## Mo in Im3̄m, self-supporting film (orientation (110), thickness 0.45 nm), conduction along [001] at 300 K, 2 atomic planes thick
DFT-r2SCAN results
remark: not checked against measurements
ballistic conductance per width: 10.9 G₀/nm
ballistic conductance per cross-sectional area: 1.89 ×10¹⁵ S/m²
ratio to the bulk's ballistic conductance per area: 1.53
ratio to the bulk's conductivity (at the same constant relaxation time): 1.23

## fully passivated Ge(100)-2×1 with one OH on each dimer atom along one side of the row and one H on each along the other, band of the torsion of OH bonded to Ge (the lower in wavenumber of 2 such; one mode per cell) at the reacting site after the step O-H* + SiMe3(NMe2) → O-SiMe3* + HNMe2, slab model with a cell area of 1.3 nm²
rev-vdW-DF2 results
remark: the product may have lower forms
harmonic wavenumber: 429 cm-1

## Mg_1 on Ni(111)
RPBE results
distance to the nearest Ni atom (at the easiest hop's saddle): 2.48 Å
height above the clean surface's outermost atom (at the easiest hop's saddle): 2.06 Å
Bader charge (at the easiest hop's saddle): 1.09 e
magnitude of its Hirshfeld spin moment (at the easiest hop's saddle): 0.03 μB

## gas-phase conversion of GeH₄ to GeH₃OCHO via protonolysis by HCOOH with release of H₂
ωB97X-D3(BJ) results
Ge-O distance (new bond in the first product): 1.84 Å
Ge-O Mayer bond order (new bond in the first product): 0.89
Hirshfeld charge on the Ge in the first product: 0.40 e
H-H distance (new bond in the second product): 0.76 Å
H-H Mayer bond order (new bond in the second product): 1.00

## AlN(10-10), with one F on each top Al and one H on each top N, Cl atom (bonded to Hf; one of 4 alike) of intact adsorbed HfCl4, adsorption density 1.08 nm⁻²
r2SCAN+rVV10 results
bond length Cl-Hf: 2.30 Å
height above the adsorbate-free surface's top heavy atom: 3.3 Å

## low-density a-InGaZnO₄ (5.24 g/cm³) with interstitial F, site occupied as fluoride at defect charge -1, F shared by two Zn cations 1.96 and 1.98 Å away, electron chemical potential at the CBM, ½F₂ reference state
HSE06 (relaxed in HSE06) results
remark: a learned potential made the glass; not checked against measurements; one site in one model
formation energy (charge -1): -3.57 eV

## two-atom system of uncharged Rb and La in free space, for the lowest-energy unrestricted determinant found
scalar-relativistic r2SCAN results
remark: spin-contaminated, so the true ground state's may differ
net number of unpaired spins (3.25 Å apart): 2

## clean (0001) surface of ruthenium, reaction [C2H2N3]H* + Ru(EtCp)2 → [C2H2N3]Ru(EtCp)* + EtCpH (Ru(EtCp)2 = bis(ethylcyclopentadienyl)ruthenium) at a full inhibitor layer of 1,2,4-triazole (bound by triazole → C2H3N3*; 3.8 per nm²), less one molecule per cell,, 1.57 nm² periodic slab model
optB88-vdW//r2SCAN+rVV10 results
remark: not checked against measurements; an unconfirmed saddle
transition-state energy (relative to the separated reactants): 1.39 eV
activation barrier (from the adsorbed state): 2.59 eV

## Ta-O bond breaking by HF(aq) in Ta₂O₅ modeled as a TaO(OH)₂-OTaO(OH)₂ cluster, extra explicit waters: 3, etchant: 1 M, path: new group binds to the metal first
PBE0-D3(BJ)/SMD//B3LYP-D4 results
remark: this method missed its lab check; the change with temperature is unreliable; the metal has fewer neighbors than in many solids, so may react far more easily than its film; the metal may hold too few waters; ωB97M-V's barriers on metals are below measured ones; forms with a further bridge, which can be much lower, were left out
log10 of the Eyring rate per bond in s⁻¹ (80 °C, 1 mol/L of etchant): 0.5

## fragmentation of the cyclic adsorbate C(CH₂CH₃)(SiCl)CHCHCHCH into ethyl-Cp and SiCl adspecies on the nickel/silicon-terminated (111) facet of NiSi
RPBE//rev-vdW-DF2 results
remark: the surface itself rearranges
activation barrier from the adsorbed reactant: 0.66 eV

## *AlH(CH₃)₂I + *TiI₃ → *Ti(CH₃)I₃ + *AlH(CH₃)I on Al-terminated Al₃Ti(110)
harmonic transition-state theory on r2SCAN+rVV10//rev-vdW-DF2 results
remark: the same calculation in rev-vdW-DF2 missed its lab check on barriers; a bond is so stretched that an adsorbate may be little more than its pieces; may include the slab's own magnetism
log10 of the forward rate constant in s⁻¹ (200 °C, per site at unit coverages): 6.1
log10 of the forward rate constant in s⁻¹ (300 °C, per site at unit coverages): 7.1
log10 of the forward rate constant in s⁻¹ (400 °C, per site at unit coverages): 7.7

## wurtzite GaN in P63mc, Si on N's site, net spin 2 μB at charge +1 and 1 μB at charge 0
HSE06 + one-dimensional multiphonon theory results
remark: one charge is never the lowest (negative U); the same atoms are lower as another defect; from an extrapolated curve; other routes probably dominate; such values missed their lab check badly, and real capture can be far faster
direct multiphonon capture cross-section at 300 K (electron capture at charge +1): 2e-24 cm²
direct multiphonon capture cross-section at 450 K (electron capture at charge +1): 1.8e-23 cm²
direct multiphonon capture coefficient at 300 K (electron capture at charge +1): 5.3e-17 cm³/s
activation energy of the capture cross-section near 300 K (electron capture at charge +1): 0.11 eV